[optB88-vdW//rev-vdW-DF2] scission of surface-bound Al(C2H5)F2 into surface-bound AlF2 and C2H5 on the Al/Ir termination of IrAl(110) (remark: the same calculation in rev-vdW-DF2 missed its lab check; the saddle has no imaginary mode on a rigid slab; an earlier saddle may be higher): activation barrier from the adsorbed reactant = 0.33 eV, energy of the transition state relative to the gas-phase reactant = -1.90 eV
[r²SCAN] amorphous Ga-Zn oxide (Ga:Zn = 1:5), Zn atom (bonded to 4 O; 3.02 Å from the defect) at interstitial H (charge -1; as H on metal; nearest metals Zn at 1.7 Å, Zn at 2.0 Å, Zn at 2.2 Å, Zn at 3.0 Å and Ga at 3.2 Å) (remark: such values missed their lab check; a learned potential made the glass; usually not the lowest form at this charge): quadrupole coupling C_Q of ⁶⁷Zn = 22.7 MHz, field-gradient asymmetry η = 0.35
[HISS] 4H-SiC, Be_C defect, k configuration on the C sublattice, M(q = +1) = 3 μ_B, M(q = 0) = 2 μ_B (remark: one charge is never the lowest (negative U); the same atoms are lower as another defect; the spin is unsure; from an extrapolated curve; such barriers missed their lab check, and real ones can be far lower): classical capture barrier from the configuration-coordinate curves (electron capture at charge +1) = 1.32 eV
[rev-vdW-DF2] AlN(10-10) with all Al on-top sites singly occupied by NH2 and all N on-top sites by H, band of the C-H stretch of CH2 bonded to C and N (the 2nd highest in wavenumber of 3 such; one mode per cell) at the reacting site after the step N-H* + Hf(NEtMe)4 → N-Hf(NEtMe)3* + HNEtMe, cell area 0.9 nm² (remark: the product may have lower forms): harmonic wavenumber = 2898 cm-1
[GGA-PBEsol] CaTiO3 crystallized in a perovskite lattice, (001) film at +3% biaxial strain, space group Pmn21 (remark: not checked against measurements): strain energy relative to the stress-free cell = 76.5 meV per formula unit, mean in-plane stress (positive if tensile) = 6.5 GPa
[r2SCAN+rVV10] initially clean Al(111) after adsorption of 14.5 N atoms per nm², 0.83 nm² surface cell (remark: a rebuilt layer, which a real surface needn't reach): mean Bader charge before the modification (surface Al bonded to 3 N of the added atoms) = 0.01 e, mean Bader charge after the modification (surface Al bonded to 3 N of the added atoms) = 2.40 e, mean length of the intact back bonds to Al before the modification (surface Al bonded to 3 N of the added atoms) = 2.830 Å, mean length of the intact back bonds to Al after the modification (surface Al bonded to 3 N of the added atoms) = 2.944 Å
[r2SCAN+rVV10] H-covered 4H-SiC(0001), neutral Ga atom on Si's site, 0.98 nm² cell (remark: charges from the smooth valence density): Bader charge of the Ga atom (in the top atomic layer) = 1.17 e, Bader charge of the Ga atom (in the top atomic layer, without that site's H) = 1.21 e
[ωB97M-V//r2SCAN+rVV10] a-HfO2 with a surface OH coverage of 6.7 per nm², reaction O-H* + MoO2Cl2 → O-MoO2Cl* + HCl, 1.19 nm² supercell (remark: not checked against measurements; one patch of a glass that a learned potential made): reaction energy (from the separated reactants to the adsorbed products) = -1.26 eV, reaction energy (from the separated reactants to the separated products) = -0.99 eV, desorption energy of the gaseous product = 0.28 eV